Computed values

Si(100)-(2×1) with one OH and one H coadsorbed on each dimer in a non-alternating arrangement along the row, C atom (in C9H24HfN3; bonded to 2 H, N and C; one of 3 alike) of the adsorbed product of the step O-H* + Hf(NEtMe)4 → O-Hf(NEtMe)3* + HNEtMe, coverage = 0.85/nm2 by PBEsol ΔSCF on r2SCAN+rVV10 geometries (remark: its lab check passed, but had no case like this; the product may have lower forms) → C 1s XPS binding energy referred to the vacuum level of the surface before adsorption and calibrated to a single measured peak 290.02 eV
gas-phase reaction ZnMe(OiPr) → ZnHMe + Me2CO by PBE0-D3(BJ) → absolute value of the TS imaginary frequency 552 cm-1, C···H separation in the TS structure for the bond undergoing scission 1.680 angstrom, Zn···O separation in the TS structure for the bond undergoing scission 2.036 angstrom, length of the incipient Zn-H bond at the first-order saddle point 1.645 angstrom
amorphous indium gallium oxide with an atomic In:Ga ratio of 1:5, O atom (bonded to 3 Ga; 3.28 Å from the defect) at interstitial H (charge -1; as a hydroxyl; nearest metals Ga at 2.5 Å, In at 2.5 Å, Ga at 2.5 Å, Ga at 2.8 Å and In at 2.9 Å) by LAK on r2SCAN geometries (remark: such values missed their lab check; a learned potential made the glass; metals trap two of the electrons, and in HSE06 such forms are almost never as stable as charge +1) → ¹⁷O quadrupolar coupling constant C_Q 4.60 MHz
surface reaction CuCl(ads) + H(ads) → Cu(ads) + HCl(ads) on Cu(111) by rev-vdW-DF2 (remark: this method puts whole depositions too far uphill) → Δ_rE for separately adsorbed species 1.17 eV
interstitial C in the subsurface of Si-terminated IrSi(011), axes b < a < c, 1.3 C atoms/nm², most stable site 2.15 to 4.3 Å deep by rev-vdW-DF2 (remark: this method missed its lab check on pure metals; a whole plane shifted sideways, so it may depend on the slab's size) → C absorption energy relative to CH4(g) − 2 H2(g) (negative if exothermic) 3.33 eV, energy relative to adsorbed C 0.56 eV
iridium [Fm-3m], tensile loading in the [111] direction, uniaxial stress state by RPBE (remark: the same calculation in r2SCAN missed its lab check; in r2SCAN an instability sets in before the peak) → ideal strength in tension (first peak of the true stress vs. strain curve) 43.9 GPa
α-quartz silicon(IV) oxide [P3221], carbon-on-oxygen substitution (C_O), total magnetic moment 0 μB for q = +2 and 1 μB for q = +1 by DD-r2SCAN (remark: one charge is never the lowest (negative U); such values missed their lab check) → emission linewidth at 0 K for electron capture by the +2 charge state 0.82 eV, luminescence band width at 0 K for capture of a hole by the defect with charge +1 0.82 eV
Cu3Al [Pmmn], 0.2 at.% Cu excess, a < b by PBEsol + transition-state theory with r2SCAN vibrations (remark: the same calculation in r2SCAN missed its lab check on diffusion in compounds; leaves out a mechanism that could be faster; a lower path may exist) → local Arrhenius slope at 300 °C, as an activation energy, of the net-transport (not tracer) diffusivity of Cu in the a direction 2.02 eV, lg D of Cu parallel to a at 100 °C, mass-transport diffusivity rather than tracer diffusivity, D in cm² s⁻¹ -28.2, lg D of Cu parallel to a at 300 °C, mass-transport diffusivity rather than tracer diffusivity, D in cm² s⁻¹ -18.7, lg D of Cu parallel to a at 400 °C, mass-transport diffusivity rather than tracer diffusivity, D in cm² s⁻¹ -16.0
amorphous In-Ga-Zn oxide (In:Ga:Zn = 5:1:6), O atom (bonded to 1 In and 2 Ga; 3.41 Å from the defect) at an O vacancy holding one H (charge -1; as H on metal; the missing O was bonded to 2 In and 2 Zn; nearest metals Zn at 2.0 Å, Zn at 2.1 Å, In at 2.1 Å, In at 2.3 Å and In at 3.7 Å) by DFT-r2SCAN (remark: such values missed their lab check; a learned potential made the glass; metals trap two of the electrons, and in HSE06 such forms are almost never as stable as charge +1; includes a lasting rearrangement of the glass) → ¹⁷O quadrupolar coupling constant C_Q 5.82 MHz, quadrupole asymmetry parameter η 0.19
the gas-phase dissociation CF3CH=CHF⁻ → CHFCHCF2⁻ + F, parent molecule: (E)-1,3,3,3-tetrafluoropropene by ωB97M-V//ωB97X-D3(BJ) (remark: not checked against measurements; the ion is at best metastable) → ΔE_diss(0 K) 3.75 eV
amorphous In-Ga-Zn oxide (In:Ga:Zn = 5:1:3), O atom (bonded to 3 In and 1 Zn; 2.64 Å from the defect) at an O vacancy holding two H (charge +2; as one H on metal and a hydroxyl; the missing O was bonded to 3 In and 1 Ga; nearest metals Ga at 1.8 Å, In at 2.3 Å, In at 2.3 Å, In at 2.3 Å and In at 3.5 Å) by LAK on r2SCAN geometries (remark: such values missed their lab check; a learned potential made the glass) → ¹⁷O quadrupolar coupling constant C_Q 4.12 MHz
gaseous Nb(NtBu)(OH)3⁺, doublet, cation of: (tert-butylimido)trihydroxoniobium by ωB97X-D3(BJ) → lowest Hirshfeld spin on a single OH ligand -0.01, highest sum of Hirshfeld atomic spin populations over one hydroxo ligand 0.04
breaking of the Si–H bond in SiF3-H by aqueous HF2⁻, with 3 extra explicit water molecules and 1 M etchant, via an associative route other than the lowest route identified by ωB97M-V/SMD//B3LYP-D4 (remark: this method missed its lab check; rough, as a constrained structure stands in for a saddle) → Δ‡G at 25 °C (greatest increase from the reactants or any preceding local minimum) 29.6 kJ mol⁻¹
an isolated pair of neutral Co and Xe atoms, lowest electronic state found, relative to the separate atoms by scalar-relativistic CCSD(T) (remark: not checked against measurements; less sure, as one determinant describes the pair poorly) → pair interaction energy at an interatomic distance of 1.2 Å 66.68 eV, pair interaction energy at an interatomic distance of 2 Å 2.899 eV, pair interaction energy at an interatomic distance of 2.4 Å 0.956 eV, pair interaction energy at an interatomic distance of 2.6 Å 0.744 eV
gaseous GaCl, name: gallium monochloride by PBE0-D3(BJ)//ωB97X-D3(BJ) (remark: not checked against measurements) → adiabatic ionization potential 9.82 eV, electron affinity E(optimized neutral) − E(optimized anion) 0.27 eV, vertical detachment energy of the anion 0.37 eV
halite-type AlN with scandium replacing 25% of the host cations, 0 GPa, Al36Sc12N48 quasirandom supercell, single configuration by r2SCAN+rVV10 (remark: this method missed its lab check) → relative energy with respect to the wurtzite phase 90.4 meV per formula unit
gas-phase reaction S(OMe)2 → SH(OMe) + HCHO by CCSD(T)//PBE0-D3(BJ) (remark: not checked against measurements) → molar enthalpy of reaction, Δ_rH_m, at 298 K 35.0 kJ mol⁻¹
Mn substituting for Rh at the Σ5 (310)[001] symmetric tilt grain boundary in RhAl with the CsCl structure, solute swapped for a Rh atom 2.1 Å from the plane of the boundary, one per 0.84 nm² of boundary area by DFT-r2SCAN (remark: not checked against measurements) → impurity segregation energy with respect to a substitutional lattice site in bulk RhAl (negative if bound) -0.11 eV
clean Co(0001) surface, reaction Ru(EtCp)2 → Ru(EtCp)* + EtCp* (Ru(EtCp)2 = bis(ethylcyclopentadienyl)ruthenium) at a full inhibitor layer of aniline (bound by aniline → C6H6N* + ½ H2; 2.0 per nm²), lateral cell area: 1.47 nm² by rev-vdW-DF2//r2SCAN+rVV10 (remark: not checked against measurements; from a constrained structure, not a true saddle; the inhibitors move aside, over an unknown barrier) → transition-state energy relative to the separated reactants 1.17 eV, energy barrier with respect to the adsorbed state 2.17 eV, inhibitor-induced shift in transition-state energy (inhibited minus uninhibited surface, each at its best site) 1.56 eV
bare TiN(100) slab, trimethoxy(phenyl)silane adsorbed, lateral cell area: 1.16 nm² by transition-state theory on rev-vdW-DF2//r2SCAN+rVV10 (remark: not checked against measurements; crowded by its periodic images) → Arrhenius activation energy of molecular desorption at 250 °C 1.97 eV, log10 k_des (k_des in s⁻¹) for desorption of the intact molecule at 150 °C -0.7, log10 k_des (k_des in s⁻¹) for desorption of the intact molecule at 250 °C 3.8, log10 k_des (k_des in s⁻¹) for desorption of the intact molecule at 350 °C 6.8, log10 k_des (k_des in s⁻¹) for desorption of the intact molecule at 450 °C 9.0
w-aluminium nitride, boron-on-aluminum substitution (B_Al), charge +1, spin 1/2, about Cs symmetry, nucleus: N with 3 Al at 1.88 to 1.90 Å, with the most spin by r2SCAN on HSE06 geometries → ¹⁴N NQCC 5.66 MHz, local spin population from Voronoi analysis 0.786 electrons
native oxide of molybdenum, modeled as amorphous MoO3 with 4.1 OH per nm², reaction O-H* + Hf(NO3)4 → O-Hf(NO3)3* + HNO3, lateral cell area: 1.46 nm² by ωB97M-V//r2SCAN+rVV10 (remark: not checked against measurements; a structure isn't fully relaxed; one patch of a glass that a learned potential made) → ΔE_r for non-interacting reactants going to non-interacting products -0.52 eV
Pbca Hf0.5Zr0.5O2 doped with 3.12% Ge on the cation sublattice plus 3.12% uncompensated vacancies on the O sublattice, 0 GPa, Zr16Hf15GeO62 quasirandom supercell, single configuration by HSE06 on r2SCAN+rVV10 geometries (remark: not checked against measurements) → theoretical energy band gap (counting any defect levels) 2.2 eV
clean W(110) surface, tetrakis(tert-butoxo)hafnium adsorbed on a full inhibitor layer of bis(dimethylamino)dimethylsilane (bound by SiMe2(NMe2)2 → SiC4H12N* + C2H6N*; 1.3 per nm²), less one molecule per cell,, lateral cell area: 1.48 nm² by optB88-vdW//r2SCAN+rVV10 (remark: not checked against measurements; crowded by its periodic images) → adsorption energy for molecular (undissociated) adsorption, negative if favorable -1.04 eV
SiO2-covered Si(001) (model #3), O atom (bonded to 2 Si at 1.62 to 1.68 Å with an angle of 118°; 3.7 Å from the defect's centre; 0.5 Å into the Si from the interface) at a Si dangling bond (backed by three Si, a centre of the Pb family) with added F (charge 0; 0.5 Å into the Si from the interface) in a stack by r2SCAN ΔSCF on HSE06 geometries (remark: atoms' shifts narrowly missed their lab check; one small model of the interface; includes this model's interface dipole) → O 1s binding energy shift relative to the average inside the defect-free amorphous SiO2 -1.60 eV
amorphous In-Ga-Zn-O (In:Ga:Zn = 4:2:3), O atom (bonded to 3 In and 1 Zn; 2.80 Å from the defect) at an O vacancy holding one H (charge +1; as H on metal; the missing O was bonded to 1 In, 1 Ga and 1 Zn; nearest metals Ga at 1.9 Å, Zn at 2.3 Å, In at 2.6 Å, Zn at 3.0 Å and In at 3.5 Å) by HSE06 on r2SCAN geometries (remark: such values missed their lab check; a learned potential made the glass) → ¹⁷O quadrupolar coupling constant C_Q -2.38 MHz
low-density amorphous InGaZnO4 (5.53 g/cm³), O atom (bonded to 1 Ga and 3 Zn; 3.00 Å from the defect) at an O vacancy (charge 0; the missing O was bonded to 1 In, 1 Ga and 1 Zn; nearest metals Ga at 1.5 Å, Zn at 1.7 Å, In at 2.1 Å, Ga at 2.8 Å and Ga at 3.3 Å) by DFT-r2SCAN (remark: not checked against measurements; a learned potential made the glass; with the core hole its sign may differ) → initial-state O 1s core-level binding energy shift relative to the O average in the defect-free film 0.30 eV, initial-state contribution to the O 1s binding energy shift, referenced to the same atom with no defect present 0.04 eV
amorphous In-Ga-Zn-O (In:Ga:Zn = 1:4:1), In atom (with a share of the trapped electrons; neighbours O at 2.13, 2.18, 2.20 and 2.26 Å; nearest metal Ga at 2.65 Å; 4.54 Å from the defect) at interstitial H (charge -1; as a hydroxyl; nearest metals Ga at 2.4 Å, In at 2.4 Å, Ga at 2.6 Å, Ga at 2.7 Å and Ga at 3.3 Å) by DFT-r2SCAN (remark: such values missed their lab check, which had only other elements; a learned potential made the glass; metals trap two of the electrons, and in HSE06 such forms are almost never as stable as charge +1; includes a lasting rearrangement of the glass; the sign means little, as η is near 1) → C_Q(¹¹⁵In) -251 MHz, quadrupole asymmetry parameter η 0.90
a Si dangling bond (backed by one Ge, one O and one Si) near the interface of HfO2/SiO2 on Si0.5Ge0.5(001) strained to Si, 0.4 Å into the Si0.5Ge0.5 from interface 4, the lower (001) face of Si0.5Ge0.5 against SiO2, Fermi level at the VBM of Si0.5Ge0.5, against H2 molecules by HISS (remark: one site in one model; not checked against measurements) → defect formation energy at charge +1, measured from the H-passivated configuration of the site 1.53 eV, defect formation energy at charge 0, measured from the H-passivated configuration of the site 1.45 eV, defect formation energy at charge -1, measured from the H-passivated configuration of the site 2.29 eV
water-solvated CH5N, singlet; ligand, in any protonation state: methylamine by B3LYP-D4/C-PCM with no outer waters → max. harmonic vib. freq. 3563 cm-1
amorphous In-Ga-Zn-O (In:Ga:Zn = 3:2:1), O atom (bonded to 2 In and 1 Ga; 3.47 Å from the defect) at interstitial H (charge -1; as a hydroxyl; nearest metals In at 2.6 Å, In at 2.7 Å, In at 2.9 Å, In at 2.9 Å and Ga at 3.2 Å) by LAK on r2SCAN geometries (remark: such values missed their lab check; a learned potential made the glass; it may ionize in a larger cell; metals trap two of the electrons, and in HSE06 such forms are almost never as stable as charge +1; the sign means little, as η is near 1) → ¹⁷O quadrupolar coupling constant C_Q 4.34 MHz
IrAl [Pm-3m], unsupported (110) film with a thickness of 1.06 nm, made, 5 atomic layers thick, top surface covered by an ordered hydrogen overlayer at 7.9 atoms nm⁻², T = 300 K, current ∥ [1-10] by DFT-r2SCAN (remark: not checked against measurements) → conductance per unit width in the ballistic limit (Fermi energy shifted by -0.2 eV) 6.99 G₀/nm, conductance per unit width in the ballistic limit (Fermi energy shifted by -0.1 eV) 6.31 G₀/nm, conductance per unit width in the ballistic limit (Fermi energy shifted by +0.1 eV) 5.37 G₀/nm, conductance per unit width in the ballistic limit (Fermi energy shifted by +0.2 eV) 5.12 G₀/nm